Calculated properties

| crystal | space group | case | method | electron effective mass m* [m_e] |
|---|---|---|---|---|
| ordered HfGe0.5Si0.5O4 | I-4m2 | - | GGA-PBE | 0.56 |
| ZnSiN2 | P3m1 | +2% uniaxial strain along [0001] | DFT-LDA | 0.26 |